First-principles data

Q: What does DD-r2SCANH with spin-orbit coupling give for kukharenkoite-(La) (Ba2C3FLaO9)?
A: The computed band gap is 8.64 eV.

Task: estimate the r2SCAN result for YMn2Ge2 (space group I4/mmm).
Answer: elongation of the equilibrium crystal shape 1, flatness of the equilibrium crystal shape 1.35, average surface energy γ_avg of the Wulff particle 1.076 J/m^2 and E_form (5 nm NP) -0.424 eV per atom

Q: What does r2SCAN give for the point defect Va_O^0 in O4Y2 (space group C2/m, monoclinic)?
A: The vacancy-induced change in total magnetic moment is 0.00 Bohr magnetons.

Q: What does HSE06 with spin-orbit coupling where it matters, averaged at 300 K, over all directions give for Cu2S2Se2SnZn (space group Fmm2, orthorhombic)?
A: The direction-averaged hole mass from HSE06 is 0.54 mₑ.

Q: What does G0W0 with spin-orbit coupling give for Bi2O6S (space group P2_1/c, monoclinic)?
A: The computed band gap is 4.99 eV.

Q: What does r2SCAN, against HSE06's band edges give for the point defect P_Bi in Bi2O2S (space group Pnnm, orthorhombic)?
A: The deepest defect energy level (above the VBM or below the CBM, whichever is closer) is 0.40 eV.

Task: estimate the r2SCAN result for AlMoO4 (aluminum molybdenum oxide) (space group Cmmm, orthorhombic).
Answer: computed band gap 0.39 eV

Task: estimate the r2SCAN+rVV10 result for the (010) surface plane of TlCuZrS3 (thallium copper zirconium sulfide) (space group Cmcm, orthorhombic).
Answer: surface formation energy 0.34 J/m^2